DFT results

Q: What does r2SCAN molecular dynamics give for one impact of a neutral 50 eV Ar atom on fluorinated monoclinic HfO$_2$($\bar{1}$11) with 18.3 F per nm², after 4.6 exchanges per nm² of O for 2 F (normally incident, aimed 0.85 Å from F at depth 2.1 Å and 1.61 Å from Hf at depth 2.9 Å, substrate temperature 0 K, depths relative to the highest substrate atom, negative above it) (remark: one trajectory, not a mean)?
A: The r(projectile–nearest atom) at t = 0.8 fs is 3.56 angstrom, the r(projectile–nearest atom) at t = 5 fs is 3.39 angstrom, the r(projectile–nearest atom) at t = 9.2 fs is 3.05 angstrom, the r(projectile–nearest atom) at t = 13.4 fs is 2.63 angstrom, the r(projectile–nearest atom) at t = 17.6 fs is 2.22 angstrom and the r(projectile–nearest atom) at t = 21.9 fs is 1.69 angstrom.